HSE06 hybrid DFT run on NbPt₂ in I4/mmm finished: lowest zone-center optical phonon frequency (negative if imaginary) = 114.7 cm^-1
DFT (PBEsol) run on CoNi5 in P-62m finished: lowest zone-center optical phonon frequency (negative if imaginary) = 155.1 cm^-1
PET-MAD-S 1.6 (machine-learned potential) run on ScRhGa in P-6m2 finished: lowest zone-center optical phonon frequency (negative if imaginary) = 108.7 cm^-1
r2SCAN meta-GGA run on CdZn₄O₅ in R3m, (0001) in-plane biaxial strain of +3% finished: lowest zone-center optical phonon frequency (negative if imaginary) = 40.35 cm^-1
HSE06 hybrid DFT run on CaPtPb₂O₆ in Cmmm, uniaxial [100] strain of +4.5%, laterally clamped finished: lowest zone-center optical phonon frequency (negative if imaginary) = 43.88 cm^-1
EAM (force field) run on AlMo₅ in Cmmm finished: lowest zone-center optical phonon frequency (negative if imaginary) = 152.5 cm^-1
r2SCAN meta-GGA run on CdIn₂SiO₆ in R3 finished: lowest zone-center optical phonon frequency (negative if imaginary) = 103.3 cm^-1, orientationally averaged electronic relative permittivity ε_r,∞ = 4.196, static refractive index n(0) averaged over directions = 2.048, optical birefringence (extraordinary minus ordinary) = -0.056
DFT (PBEsol) run on BaCaMgAu₂ in I4̄m2 finished: lowest zone-center optical phonon frequency (negative if imaginary) = 49.66 cm^-1, ρ_ph(300 K) in the ab plane = 32.05 μΩ·cm, c-axis electron-phonon resistivity at 300 K = 32.59 μΩ·cm, EPC constant λ = 0.423, electronic mean free path ℓ at 300 K = 5.902 nm